Simulation summary

r2SCAN meta-GGA gives Ge (Fd-3m) with V on 3.12% of the Ge sites (1.4×10²¹ cm⁻³) (periodic array of neutral dopants, at the undoped r2SCAN lattice, no spin-orbit coupling, conduction band edge taken at L) (remark: not checked against measurements) a shift on doping of the lowest level into which the conduction band edge splits (majority spin) of 0.076 eV, a spectral weight of the lowest level into which the conduction band edge splits (majority spin) of 63 %, a shift on doping of the second-lowest level into which the conduction band edge splits (majority spin) of 0.566 eV and a spectral weight of the second-lowest level into which the conduction band edge splits (majority spin) of 12 %.

optB86b-vdW on r2SCAN geometries gives a Re interstitial (Re(i)) in ZrN (zirconium(III) nitride) (space group Fm-3m) (remark: not checked against measurements) a solution energy (against bulk Re) of 10.07 eV.

B3LYP-D4/C-PCM gives the second activated complex formed as H3PO4 splits the silicon–oxygen bond of Si(OSiH3)(OH)2-OSiH3 (a cluster mimicking SiO2) in aqueous solution (4 further explicit waters, etchant at 1 mol/L, associative path; at this point: H transfer) a Si-O distance (bond to the leaving group) of 1.832 Å and a magnitude of the imaginary frequency of 570 cm-1.

HSE06 hybrid DFT gives substitutional Zn on an Si site near the amorphous SiO2/amorphous InGaZnO4 interface (within a-SiO2, 5.3 Å beyond interface 1, first shell of 4 O) (remark: one site in one model; a metastable level; this method missed its lab check) a transition level above valence band of amorphous InGaZnO4 (-1/-2) of 2.50 eV, a transition level below conduction band of amorphous InGaZnO4 (-1/-2) of 0.13 eV, a transition level above valence band of amorphous SiO2 (-1/-2) of 3.23 eV and a transition level below conduction band of amorphous SiO2 (-1/-2) of 4.25 eV.

r2SCAN meta-GGA gives an In atom (bonded to 5 O; to 6 O without the defect; 2.97 Å from the defect) at interstitial H (charge +1; as a hydroxyl; nearest metals In at 2.4 Å, In at 2.4 Å, In at 3.0 Å, Ga at 3.1 Å and Ga at 3.1 Å) in amorphous In-Ga oxide (In:Ga = 2:1) (remark: not checked against measurements; a learned potential made the glass; without the cell's charged background, about 0.2 eV higher per unit of positive charge; with the core hole its sign may differ) an initial-state In 1s binding-energy shift (relative to its element's mean in the defect-free film) of 0.15 eV and an initial-state In 1s binding-energy shift (relative to the same atom without the defect) of 0.11 eV.

binary-encounter-Bethe (BEB) theory on G0W0 levels//ωB97X-D3(BJ) predicts that gaseous GaMeI (name: iodo(methyl)gallium) (remark: not checked against measurements) has an electron energy at the peak of the ionization cross section of 60 eV.

rev-vdW-DF2 predicts that the band of the antisymmetric Hf-Cl stretch of Cl bonded to Hf (one mode per cell) at the reacting site after the step S-H* + HfCl4 → S-HfCl3* + HCl on zinc-blende ZnS(110) slab bearing two intact H2S, one SH and one H for every three surface Zn atoms (slab model with a cell area of 1.2 nm²) (remark: not checked against measurements; the product may have lower forms) has an infrared intensity (per cell, field normal to the surface) of 4.4 km/mol.

harmonic transition-state theory on rev-vdW-DF2 gives the reaction N2H4* → NH2NH* + H* on Mo(321) precovered with 6.3 I per nm² (1.11 nm² cell) (remark: this method missed its lab check on clean surfaces' barriers; the barrier may be too high, as the path starts above the reactants' lowest state) a log10 of the forward rate constant in s⁻¹ (200 °C) of 7.9, a log10 of the forward rate constant in s⁻¹ (300 °C) of 8.7, a log10 of the forward rate constant in s⁻¹ (400 °C) of 9.4 and a log10 of the backward rate constant in s⁻¹ (300 °C, per site at unit coverages) of 1.1.

r2SCAN meta-GGA gives Si on As's site with added H near the interface of Al2O3 on As-terminated In0.5Ga0.5As(001) (3.8 Å into the In0.5Ga0.5As from interface 1, the upper As-terminated (001) face of In0.5Ga0.5As against Al2O3) (remark: one site in one model; not checked against measurements) a binding energy (positive if bound) relative to a free H atom (Fermi level at the VBM of In0.5Ga0.5As) of 2.48 eV, a binding energy (positive if bound) relative to a free H atom (Fermi level at mid-gap of In0.5Ga0.5As) of 2.38 eV and a binding energy (positive if bound) relative to a free H atom (Fermi level at the CBM of In0.5Ga0.5As) of 2.29 eV.

RPBE at r2SCAN's lattice gives a Mg-for-Ga substitution next to a Fe-for-Ga substitution (Mg(Ga)–Fe(Ga)) in wurtzite gallium mononitride (charge 0, Cs symmetry, local vibrational mode: the 3rd highest of 3, in a phonon gap) (remark: its lab check passed, but had no case like this) a harmonic wavenumber of 356 cm-1.

r2SCAN on r2SCAN+rVV10 geometries gives one He atom in vitreous Hf2Si2O5N2 (remark: not checked against measurements; a learned potential made the glass) a barrier to permeation (highest point of the easiest path through the glass, relative to the free gas, median over 5 cells) of 0.90 eV.

r2SCAN+rVV10//rev-vdW-DF2 predicts that Rh(CH2CHCH2)2* + O* → Rh(CH2CHCH2)* + CH2CH(CH2)O* on Rh(100) (remark: the same calculation in rev-vdW-DF2 missed its lab check; only an estimate, as no saddle converged) has an activation barrier from the separately adsorbed reactants of 1.39 eV.

r2SCAN+rVV10 gives the band of the Si-O stretch of O bonded to Hf and Si (mixed with the antisymmetric Hf-O stretch of O bonded to Hf and Si; Si-O stretch of OH bonded to Si; the lower in wavenumber of 2 such; one mode per cell) at the reacting site after the step O-H* + O-HfI3* → (O)2HfI2* + HI (earlier: HfI4 binds at O-H and loses I as HI) on amorphous SiO2 slab bearing 4.1 OH per square nanometer of surface (slab model with a cell area of 1.5 nm²) (remark: such values missed their lab check in r2SCAN+rVV10; one small patch, and a learned potential made the glass; the product may have lower forms) a harmonic wavenumber of 983 cm-1.

r2SCAN meta-GGA predicts that Ge_B-doped cubic BN (F-43m) at 3.12% B-site occupancy (2.7×10^21 cm^-3) (neutral dopants in a periodic supercell, undoped r2SCAN lattice parameters) (remark: not checked against measurements) has a change from spin-orbit coupling in the Fermi level's depth in the band (undoped host with as many electrons in rigid bands) of 0.000 eV.

r2SCAN on r2SCAN+rVV10 geometries predicts that a surface O atom (bonded to 2 Hf, and to C of the adsorbate; 0.2 Å above the adsorbate-free surface's top heavy atom) beside intact adsorbed CO on pristine monoclinic HfO2(001) (adsorbed at an areal density of 0.95/nm²) (remark: the surface is metastable, as it has a lower form; a bond of the surface opens) has a Bader charge of O (ground state) of -1.25 e and a Bader charge of O (with the core hole, counting its charge) of -0.74 e.

r2SCAN+rVV10 predicts that the MoSi2(110)/w-Al0.86B0.14N(0001)/MoSi2(110) heterostructure under short-circuit boundary conditions (8 cation planes thick, ordered alloy with zigzag chains of the rarer cation, tetragonal MoSi2 strained to fit the film, abrupt single-domain model, at the interface that the polarization points toward) (remark: not checked against measurements; an electrode reconstructed) has a distance from the film's outermost cations to the electrode's first plane of 2.48 Å, a buckling of the electrode's first plane of 0.27 Å, a Bader charge of the nearer half of the electrode of -4.90 e/nm², a mean Bader charge of the film's outermost N of -2.35 e and a greatest height of the film's N beyond its outermost cations of -0.06 Å.

r2SCAN meta-GGA gives Cl at a vacancy trap on the C sublattice of W2C (tungsten hemicarbide) (space group P-31m) (most stable C vacancy site, Cl with 6 W and 7 C neighbors) a vibrational energy ħω of Cl in the fixed host (lowest of three modes) of 31 meV, a vibrational energy ħω of Cl in the fixed host (middle of three modes) of 39 meV and a vibrational energy ħω of Cl in the fixed host (highest of three modes) of 39 meV.

G0W0@ωB97X-D3(BJ)//ωB97X-D3(BJ) predicts that gaseous GaCl(NMe2) (name: chloro(dimethylamido)gallium) (remark: not checked against measurements) has a binding energy of occupied level 19 (counted from the highest, with levels of like energy grouped) of 26.6 eV and a binding energy of occupied level 20 (counted from the highest, with levels of like energy grouped) of 27.9 eV.

rev-vdW-DF2 gives the reaction Pt(CH3)3(Cp)* + H* → Pt(CH3)2(Cp)* + CH4* on Si-terminated PtSi(011) (axes b < a < c) precovered with 2.5 H per nm² (periodic surface cell of 1.58 square nanometres) (remark: this method missed its lab check on clean surfaces' barriers) an activation barrier from the separately adsorbed reactants of 1.01 eV and an energy of the transition state less that on the clean surface, both relative to the gas of 0.04 eV.

r2SCAN meta-GGA gives Al on Ga's site with added H near the interface of amorphous Al2O3 on β-Ga2O3(-201) (2.3 Å on the β-Ga2O3 side of interface 1) (remark: one site in one model; its depth differs with its charge; not checked against measurements) a binding energy (positive if bound) relative to a free H atom (Fermi level at the VBM of β-Ga2O3) of 4.50 eV, a binding energy (positive if bound) relative to a free H atom (Fermi level at mid-gap of β-Ga2O3) of 2.99 eV and a binding energy (positive if bound) relative to a free H atom (Fermi level at the CBM of β-Ga2O3) of 1.48 eV.

r2SCAN meta-GGA gives a Zn atom (bonded to 5 O; 3.78 Å from the defect) at an O vacancy holding one H (charge -1; as H on metal; the missing O was bonded to 2 In and 2 Zn; nearest metals Zn at 2.1 Å, Zn at 2.2 Å, In at 2.5 Å, In at 2.5 Å and In at 3.2 Å) in amorphous oxide of In and Zn in the atomic ratio 2:1 (remark: not checked against measurements; a learned potential made the glass; the structure isn't a minimum in HSE06; it may ionize in a larger cell; metals trap two of the electrons, and in HSE06 such forms are almost never as stable as charge +1; includes a lasting rearrangement of the glass; without the cell's charged background, about 0.2 eV higher per unit of positive charge; with the core hole its sign may differ) an initial-state Zn 1s binding-energy shift (relative to its element's mean in the defect-free film) of 0.15 eV and an initial-state Zn 1s binding-energy shift (relative to the same atom without the defect) of 0.05 eV.

HSE06-D3(BJ)//r2SCAN+rVV10 gives the reaction O-H* + In(NMe2)3 → O-In(NMe2)2* + HNMe2 (first ligand exchange) on hydroxylated (010) surface of β-Ga2O3 with terminal and bridging OH densities of 5.8 and 5.8 nm⁻², respectively (1.37 nm² simulation cell) (remark: r2SCAN+rVV10 missed its lab check on barriers; a barrierless path may exist; a more strongly bound state lies off this path) an activation barrier (from the adsorbed state) of 0.34 eV.

HSE06 hybrid DFT predicts that N on O's site next to Y on Ge's site in α-quartz GeO2 (space group P3121) (charge +1, spin 1/2, about C1 symmetry, nucleus: Ge with 3 O at 1.73 to 1.79 Å and 1 N at 1.89 Å, part of the defect, 1.89 Å from the atom with the most spin) (remark: a lower, rearranged state exists; the isotropic part lacks core polarization) has an isotropic ⁷³Ge hyperfine coupling a of 19.0 MHz and an axial ⁷³Ge hyperfine coupling b (A∥ = a + 2b) of 0.56 MHz.

r2SCAN meta-GGA gives the oxygen-vacancy–fluorine complex near the interface of m-HfO2(001) grown on a-SiO2 (0.2 Å from interface 1 in m-HfO2) (remark: one site in one model; shallow levels aren't counted; the defect moves or rebonds away from this site; includes a wider rearrangement of the stack; its depth differs with its charge) a stable charge with the Fermi level at the VBM of monoclinic HfO2 of 1 e and a stable charge with the Fermi level at the CBM of monoclinic HfO2 of -1 e.